LaNi2As2 (Pnma), (113) surface, no spin | r2SCAN | work function: 3.90 eV
Mg2Ti3N2 (R-3m) | r2SCAN | density: 3.71 g/cm³ | energy above competing phases: 48 meV/atom | cohesive energy: 5.01 eV/atom | states at Fermi level: 0.32 per eV per atom
ScLa3S (P4/nmm) | r²SCAN+rVV10 (remark: the magnetic order is undecided) | magnetic moment: 0.11 μB per atom
Ag3AsSe4 (I-42m) | HSE06 | calculated least direct gap: 0.62 eV | calculated band gap with spin-orbit coupling: 0.53 eV
ScNiGa2 (Cmcm), (010) surface, no spin | r2SCAN | work function: 3.46 eV
GaCo4Ge3 (R3) | r2SCAN | magnetic moment: 0.38 μB per atom
KPb5GaO12 (C2/m), (101) surface | band alignment in G0W0 (on r²SCAN's bands) (remark: about 0.7 eV more on a face of like energy) | ionisation energy by G0W0 at the most stable face: 7.48 eV | electron affinity by G0W0: 5.63 eV
CuAsTe (Pnma) | r2SCAN | density: 5.96 g/cm³ | energy above competing phases: -7 meV/atom | cohesive energy: 3.08 eV/atom | states at Fermi level: 0.18 per eV per atom
TeO3 (Cmcm) | r²SCAN+rVV10 | magnetic moment: 0.00 μB per atom
W2Ag2O7 (Fd-3m) | r2SCAN | density: 8.42 g/cm³ | energy above competing phases: 153 meV/atom | cohesive energy: 5.37 eV/atom | states at Fermi level: 0.11 per eV per atom
HgRh2Mg2 (Cmcm), (010) surface plane, sites: 2 | the study of adsorption in the RPA (on RPBE's orbitals and structures) | energy of CO on one atom less that at its best other site, in the RPA: 0.49 eV
Os7ScHo2B2 (R3m) | r2SCAN | shear modulus: 61 GPa | Young's modulus: 171 GPa
HgAl4O7 (C2/c), (100) surface | r2SCAN | ionization energy: 6.69 eV
pyrochlore Hf2La2O7 (Fd-3m) | HSE06 | calculated band gap: 5.96 eV; vs observed: Hf2La2O7 (pyrochlore, Fd-3m): optical gap = 5.55 eV (film, indirect, annealed at 950 C, transmittance Tauc plot)
IrBa5O8 (P-1) | r2SCAN | density: 6.41 g/cm³ | cohesive energy: 5.22 eV/atom
BiRhO3 (Pnma), (011) surface | r2SCAN | surface energy: 0.87 J/m²